Compound	Space group	System	Theory	Remark	Relative energy taking the P-62m atomic ordering with 0% unlike-species pairs as zero [meV/atom]
MnGa2Al6	P-62m	P-62m order with 67% unlike pairs	HISS	not the ground state; doubtful: it includes the strain energy of another functional's geometry	156.5